First-principles data

With r²SCAN+U, we obtain for CsNaPuF<sub>6</sub> (space group No. 163) a field gradient Vzz (Cs) of -4.03 ×10²¹ V/m², a field gradient's asymmetry (Cs) of 0.50, a quadrupole coupling size (Cs) of 0.334 MHz, a highest NQR line (Cs) of 0.070 MHz, a field gradient Vzz (Na) of -0.28 ×10²¹ V/m² and a field gradient's asymmetry (Na) of 0.89.
With r²SCAN, we obtain for eta-carbide Nb<sub>3</sub>Cr<sub>3</sub>C (remark: metallic, and in good metals electrons carry most of the heat) a bulk over shear modulus of 1.88, a longitudinal sound speed of 7.40 km/s, a transverse sound speed of 4.13 km/s, a mean sound speed of 4.60 km/s, a Debye temperature of 574 K and a minimum lattice thermal conductivity of 1.5 W/(m K).
Calculations on IrPtSi<sub>2</sub> (space group No. 26) with r²SCAN yield a mean Bader basin volume (Ir) of 19.7 Å³, a mean Bader basin volume (Pt) of 19.8 Å³ and a mean Bader basin volume (Si) of 9.6 Å³.
Calculations on Sr<sub>3</sub>AsP (space group No. 14) with r²SCAN+rVV10 yield an energy above hull of 30 meV/atom, a cohesive energy of 3.77 eV/atom and a density of 3.89 g/cm³.
With r²SCAN, we obtain for Li<sub>8</sub>HgGa<sub>2</sub> (space group No. 166) a permittivity at 633 nm (ε1) of -13 and a permittivity at 633 nm (ε2) of 4.5.
Calculations on ScMn<sub>2</sub>BC (space group No. 63) with r²SCAN yield a largest spin moment within a sphere of 1.55 μB and a best other order less best altermagnet of -57 meV per magnetic atom.
With HSE06, we obtain for Ba<sub>5</sub>GaI<sub>5</sub> (space group No. 12) a calculated band gap with spin-orbit coupling of 0.00 eV.
With r²SCAN+rVV10, we obtain for NbPOCl<sub>8</sub> (space group No. 62) a field gradient Vzz (Nb) of 4.59 ×10²¹ V/m², a field gradient's asymmetry (Nb) of 0.99, a quadrupole coupling size (Nb) of 35.5 MHz, a highest NQR line (Nb) of 5.41 MHz, a field gradient Vzz (P) of -4.42 ×10²¹ V/m² and a field gradient's asymmetry (P) of 0.10.
Calculations on Ta<sub>3</sub>SiTe<sub>6</sub> (space group No. 62) with r²SCAN+rVV10 yield a states at Fermi level with spin-orbit coupling of 0.37 per eV per atom.
With r²SCAN, we obtain for CrNi<sub>6</sub>Cu (space group No. 123) a calculated band gap of 0.0 eV.
Calculations on La<sub>2</sub>MgAg<sub>4</sub>Al<sub>3</sub> (space group No. 115) with r²SCAN yield a magnetisation of 0.019 T and a spin polarisation at Fermi level of 8 %.
Calculations on Co<sub>3</sub>Ni (space group No. 11) with r²SCAN yield a states at the Fermi level of 0.62 per eV per atom.
Calculations on Na<sub>3</sub>LiNp<sub>2</sub>O<sub>6</sub> (space group No. 2) with r²SCAN yield a volume of 14 Å³/atom.
With r²SCAN, we obtain for LaNi2SnAs (space group P4/nmm) an absorption of a small sphere in water (400 to 700 nm) of 19 μm²/μm³ and an absorption of a small sphere in water (700 to 1350 nm) of 6.7 μm²/μm³.
Calculations on CsAg<sub>2</sub>HfF<sub>8</sub> (space group No. 12) with r²SCAN yield a field gradient Vzz (Hf) of -5.39 ×10²¹ V/m², a field gradient's asymmetry (Hf) of 0.39, a quadrupole coupling size (Hf) of 439 MHz and a highest NQR line (Hf) of 92.7 MHz.
With r²SCAN, we obtain for VPd<sub>14</sub>Zn (space group No. 123) a nearest neighbours (V–Pd) of 2.70 Å, a nearest neighbours (Pd–Pd) of 2.71 Å and a nearest neighbours (Pd–Zn) of 2.72 Å.
With r²SCAN, we obtain for GaCr<sub>5</sub>Se<sub>8</sub> (space group No. 12) a mean Bader basin volume (Ga) of 27.2 Å³, a mean Bader basin volume (Cr) of 10.6 Å³ and a mean Bader basin volume (Se) of 27.5 Å³.
Calculations on LaOs2B2 (space group Fddd) with r²SCAN yield a states at the Fermi level of 0.31 per eV per atom.
Calculations on CaSnS<sub>3</sub> (space group No. 62) with r²SCAN yield an electron mass (along b) of 0.31 m_e, an electron mass (along c) of 0.84 m_e and an electron mass (along a) of 1.5 m_e.
Calculations on YRhSn<sub>3</sub> (space group No. 107) with r²SCAN yield an electrons per atom (filled shells, Sn 5p) of 2.6 and a band centre from the Fermi level (filled shells, Sn 5p) of -3.49 eV.
Calculations on ZnPtTeO<sub>6</sub> (space group No. 102) with r²SCAN yield a formation energy of -1.1 eV/atom.
Calculations on VMo5Si2 (space group P-4m2) with r²SCAN yield a field gradient Vzz (V) of 0.07 ×10²¹ V/m², a field gradient's asymmetry (V) of 0.00, a quadrupole coupling size (V) of 0.092 MHz, a highest NQR line (V) of 0.020 MHz, a field gradient Vzz (Si) of -0.56 ×10²¹ V/m² and a field gradient's asymmetry (Si) of 0.29.
Calculations on ScNb<sub>2</sub>Ga<sub>4</sub> (space group No. 139) with r²SCAN yield a bulk modulus of 130 GPa.
Calculations on Nb12ZnGa3 (space group Pmmm) with r²SCAN yield a plasma frequency of 3.84 eV, a rms Fermi velocity of 2.72 ×10⁵ m/s, a resistivity times mean free path of 9.88 ×10⁻¹⁶ Ω m², a lowest plasma frequency of 3.72 eV, a highest plasma frequency of 3.91 eV and a resistivity times mean free path along best axis of 9.62 ×10⁻¹⁶ Ω m².
Calculations on SrPt<sub>3</sub>O<sub>4</sub> (space group No. 223) with HSE06 yield a calculated band gap of 0.0 eV.
Calculations on RhZn<sub>2</sub> (space group No. 141) with r²SCAN yield an absorption of a small sphere in water (400 to 700 nm) of 20 μm²/μm³ and an absorption of a small sphere in water (700 to 1350 nm) of 6.3 μm²/μm³.
Calculations on KBaHg<sub>4</sub> (space group No. 44) with r²SCAN yield a volume of 31 Å³/atom.
Calculations on Ca2PoI2 (space group P-3m1) with HSE06 yield a calculated band gap of 3.0 eV.
With r²SCAN+rVV10, we obtain for PdSe<sub>2</sub> (space group No. 166) a states at the Fermi level of 0.21 per eV per atom.
Calculations on Y4PtTeSe2 (space group P2/m) with r²SCAN+rVV10 yield an interband ε2 (3 eV) of 4.9 and an interband ε2 (5 eV) of 8.8.
With r²SCAN+rVV10, we obtain for Pa<sub>2</sub>Se<sub>4</sub>Br (space group No. 46) a calculated band gap with spin-orbit coupling of 0.00 eV.
With r²SCAN+rVV10, we obtain for Rb<sub>2</sub>NaDyCl<sub>6</sub> (space group No. 225) an electron effective mass of 1.80 m_e.